- monoclinic Li3Ti3Mo4Si4N16 [#10]: DFT-r2SCAN compression modulus 119 GPa
- trigonal Ba2Pt [#164]: r²SCAN+rVV10 total magnetic moment per atom 0.00 μB per atom